Computed values

hydroxylated bixbyite In₂O₃(111) substrate with 3.4 × 10¹⁴ bridging OH groups/cm², In atom (in C2H6In; bonded to 2 C, and to 2 O of the surface) of the adsorbed product of the step O-H* + InMe3 → O-InMe2* + CH4, adsorbed at an areal density of 0.56/nm² by HSE06 ΔSCF on r²SCAN+rVV10 geometries (remark: its lab check passed, but had no case like this; its calibration, in a metal, may not carry over; the product may have lower forms) → BE(In 3d5/2) relative to E_vac of the surface prior to adsorption (single-line experimental calibration) 448.77 eV
clean (110) surface of In₀.₅Ga₀.₅As, surface In atom (bonded to 2 As, and to F and Cl of the adsorbate; 0.7 Å below the adsorbate-free surface's top heavy atom) beside reacted ClF3 (split into Cl (on As and In), F (on Ga), F (on In) and F (on Ga and In)), adsorbed at an areal density of 0.69/nm² by HSE06 ΔSCF on r²SCAN+rVV10 geometries (remark: its lab check passed, but had no case like this; the alloy is an ordered stand-in; its calibration, in a metal, may not carry over; other products may be lower) → BE(In 3d5/2) relative to E_vac of the surface prior to adsorption (single-line experimental calibration) 449.63 eV
MgO with a hydroxylated (111) face carrying bridging OH at an areal density of 13.1 nm⁻², In atom (bonded to 3 C, and to O of the surface) of intact adsorbed InMe3, adsorbed at an areal density of 1.09/nm² by PBEsol ΔSCF on r²SCAN+rVV10 geometries (remark: its lab check passed, but had no case like this; its calibration, in a metal, may not carry over) → BE(In 3d5/2) relative to E_vac of the surface prior to adsorption (single-line experimental calibration) 447.23 eV
bare InP(110), surface In atom (bonded to 3 P, and to O of the adsorbate; 0.4 Å below the adsorbate-free surface's top heavy atom) beside reacted H2O2 (split into O (on P) and H2O (on In)), coverage 0.68 per nm² by HSE06 ΔSCF on r²SCAN+rVV10 geometries (remark: its lab check passed, but had no case like this; its calibration, in a metal, may not carry over; other products may be lower) → BE(In 3d5/2) relative to E_vac of the surface prior to adsorption (single-line experimental calibration) 449.16 eV
clean Si₀.₅Ge₀.₅(100)-p(2×2) with buckled dimers, In atom (in CH3In; bonded to C, and to Si and Ge of the surface) of reacted InMe3 (split into CH3In (on Ge and Si), CH3 (on Ge) and CH3 (on Si)), adsorbed at an areal density of 0.82/nm² by r²SCAN ΔSCF on r²SCAN+rVV10 geometries (remark: its lab check passed, but had no case like this; one random arrangement of the alloy; its calibration, in a metal, may not carry over; other products may be lower) → BE(In 3d5/2) relative to E_vac of the surface prior to adsorption (single-line experimental calibration) 449.33 eV
O(2×1)/W(110) with threefold-hollow adsorption at θ_O = 0.5, In atom (in C2H6In; bonded to 2 C, and to 3 W of the surface) of the adsorbed product of the step InMe3 → InMe2* + Me*, adsorbed at an areal density of 0.88/nm² by r²SCAN ΔSCF on r²SCAN+rVV10 geometries (remark: its lab check passed, but had no case like this; its calibration, in a metal, may not carry over; the product may have lower forms) → In 3d5/2 binding energy (referenced to the Fermi level, calibrated to one measured line) 444.04 eV
bare InAs(110), surface In atom (bonded to 3 As, and to S of the adsorbate; 0.2 Å below the adsorbate-free surface's top heavy atom) beside the adsorbed product of the step H2S → SH* + H* (H2S dissociates at a bond to H), coverage 0.64 per nm² by r²SCAN ΔSCF on r²SCAN+rVV10 geometries (remark: its lab check passed, but had no case like this; its calibration, in a metal, may not carry over; the product may have lower forms) → BE(In 3d5/2) relative to E_vac of the surface prior to adsorption (single-line experimental calibration) 448.96 eV
α-cristobalite SiO2(101) with 2.4 OSiMe3 and 2.4 OH per nm², In atom (bonded to 3 Cl, and to O of the surface) of intact adsorbed InCl3, coverage 0.61 per nm² by HSE06 ΔSCF on r²SCAN+rVV10 geometries (remark: its lab check passed, but had no case like this; one of several forms of this termination; its calibration, in a metal, may not carry over) → BE(In 3d5/2) relative to E_vac of the surface prior to adsorption (single-line experimental calibration) 451.12 eV